Crystal & Space group & Case & Method & Remark & Result & observed \\
\hline
RuNiGe2 & P4/mmm & - & PBE & without LO-TO splitting & highest-frequency Γ mode without LO–TO splitting 245 1/cm & - \\
KMnS2 & C2/c & +1.6% uniaxial strain along [100] & PBEsol & - & largest single-site spin moment (m_max) 1.683 μ_B & - \\
Hf2TiSnS8 & - & 2D slab, +0.8% biaxial strain in its plane & PBEsol & - & strain energy per atom 1.173 meV/atom; mean normal membrane stress (tension positive) 0.725 N/m & - \\
PbGe2SiO8 & Cmmm & - & HSE06@PBE & - & calculated band gap 2.5 eV & - \\
CoNi5O6 & P-3m1 & - & PET-OMat-S (machine-learned potential) & - & minimum optical phonon frequency ω_min at the Γ point (imaginary modes negative) 82.11 1/cm & - \\
Li3Al2Bi2 & C2/m & -1% biaxial strain in the (010) plane & PBE & - & DOS within ~0.2 eV of EF 0.212 states/eV per atom & - \\
HfO2 & Pca21 & +3% biaxial strain in the (001) plane & HSE06 & - & calculated band gap 6.1 eV & unstrained HfO2 (amorphous): band gap = 5.7 eV (electron energy loss spectroscopy) \\
SnMoSe4 & P-6m2 & - & LDA & - & calculated band gap 0.0 eV & - \\
orthorhombic BaTiO3 & - & +1.5% uniaxial strain along [100] & PBE & - & minimum optical phonon frequency ω_min at the Γ point (imaginary modes negative) -179.1 1/cm; average high-frequency dielectric constant 5.769; direction-averaged n(0) 2.402 & unstrained BaTiO3 (P4mm): electronic permittivity = 5.8 (square of refractive index); unstrained BaTiO3 (orthorhombic, Amm2): refractive index = 2.395 (at 589 nm, least principal value) \\
LaTaO4 & Cmc21 & - & PBEsol & doubtful & direction-averaged hole mass mh (harmonic mean) 2.324 mₑ & - \\
BaPbZr2O6 & Amm2 & at 6 GPa & r2SCAN & - & volume per atom 14 Å³/atom & - \\
FeCoPd & P3m1 & - & PBEsol & - & formation enthalpy 0.1 eV atom⁻¹ & - \\
CuInO2 & P4mm & at 8 GPa & PBE+D4 & - & calculated band gap 0.0 eV & - \\
CaMgO2 & Fd-3m & - & HSE06@PBE & - & calculated band gap 5.9 eV & - \\
defect chalcopyrite ZnGa2S4 & I-4 & -2% biaxial strain in the (001) plane & SCAN & - & calculated band gap 2.9 eV & - \\
NiCuAl2 & P4/mmm & - & EAM (force field) & doubtful: it relaxed to a cell whose proportions differ from the given one's by over 8% & minimum optical phonon frequency ω_min at the Γ point (imaginary modes negative) -80.47 1/cm & - \\
CdInAlO4 & - & 2D slab & PBE & doubtful: the gap is so narrow that the bands may be inverted & direction-averaged hole mass mh (harmonic mean) 0.590 mₑ & - \\
Si2CGe & Cm & - & GFN1-xTB (tight binding) & - & volume per atom 16 Å³/atom & - \\
layered LiCoO2 & - & - & PBE & - & unit-cell edge length a 2.848 Å; lattice constant c 13.99 Å; crystallographic density Dx 4.962 g/cm^3; avg. NN distance rNN 1.975 Å; d_min(Co–any atom) 1.930 Å & a = 2.813, c = 14.042 Å (layered R-3m, polycrystal, powder XRD Rietveld), density = 5.05 g/cm³ (layered rhombohedral) \\
Bi2ScIn3N6 & C2 & - & r2SCAN & - & volume per atom 14 Å³/atom & - \\
LaAlSi & I41md & +2% biaxial strain in the (001) plane & PET-OMat-S (machine-learned potential) & - & minimum optical phonon frequency ω_min at the Γ point (imaginary modes negative) 89.82 1/cm & - \\
Pb2ZrTiO6 & P4mm & - & PBE0 & - & calculated minimum direct energy gap 4.104 eV & - \\
Tb2VB4 & Ibam & - & PBE & 4f levels left out & calculated gap between occupied and unoccupied bands at the sampled k-points (may overestimate the band gap, reported as 0 below 0.1 eV) 0.00 eV & - \\
Ga2TeSe & P4/mmm & - & r2SCAN & doubtful & DOS within ~0.2 eV of EF 0.391 states/eV per atom; mean carrier speed at the Fermi energy 8.362 10⁵ m/s & - \\
BaSrNiWO6 & F-43m & -0.8% uniaxial strain along [001] & PBEsol+U & - & largest single-site spin moment (m_max) 1.714 μ_B & - \\
10H-SiC & P3m1 & +2% uniaxial strain along [0001], other dimensions held & HSE06@PBE & - & calculated band gap 2.9 eV & unstrained SiC (α, P63mc): band gap = 3.1 eV (300 K) \\
AuAlF4 & Cmmm & - & PBEsol & - & formation enthalpy -2.3 eV atom⁻¹ & - \\
InAl3O6 & R-3 & - & PBE & - & crystallographic density Dx 4.935 g/cm^3; avg. NN distance rNN 1.914 Å; unit-cell edge length a 5.002 Å; lattice constant c 27.18 Å; mean Al-site bond distance (CN = 6) 1.965 Å & - \\
Zn5S4Se & R3m & at 12 GPa & PBE+D4 & - & calculated minimum direct energy gap 2.109 eV & - \\
anti-CdI2-type W2C & - & - & WC & doubtful: it includes the strain energy of another functional's geometry & E − E(Pbcn) 73.61 meV/atom & - \\
Sn2STe & Pm & +0.75% biaxial strain in the (010) plane & PET-OMAD-S (machine-learned potential) & - & half-trace of the in-plane stress tensor (compression negative) 0.359 GPa & - \\
TiN & Fm-3m & on the lattice of ZrN & PET-OMat-S (machine-learned potential) & - & K0 90 GPa & unstrained TiN (cubic, Fm-3m): bulk modulus = 325 GPa \\